Simulation summary

Compound, Space group, Functional, Result
Sc2AlN, P63/mmc, r2SCAN, unscreened plasma energy of free electrons 4.22 eV; least unscreened plasma energy over polarisations 2.31 eV; lowest plasmon 13.35 eV; sunlight absorbed by an opaque piece 48 %; daylight through a 10 nm film 33 %; width of hyperbolic range 0.16 eV
GaSi₃Y₂, Imm2, r2SCAN, width of hyperbolic range 0.00 eV; mean interband ε2 from 800 to 2500 nm 37
BiGaSbSr₂, Pmmn, r2SCAN+rVV10, absorption of a small sphere in water (400 to 700 nm) 16 μm²/μm³; absorption of a small sphere in water (700 to 1350 nm) 5.7 μm²/μm³
CeMnNaO₆W, R3m, r2SCAN+U, net moment 0.0 μB/atom
ordered Zr₀.₅Ti₀.₅Sb₀.₅As₀.₅, P6̄m2, r2SCAN, states at Fermi level with spin-orbit coupling 0.36 per eV per atom
LiSrNiF6, P-31c, r2SCAN+U, distance to the next valence band of its spin 0.00 eV
NiO₄Pr₂, I4/mmm, r2SCAN+U shifted to the HSE06 gap, refractive index at 589 nm (across c) 2.17; refractive index at 589 nm (along c) 2.27
AgAlSc₂, Fm3̄m, r2SCAN, bulk modulus 85 GPa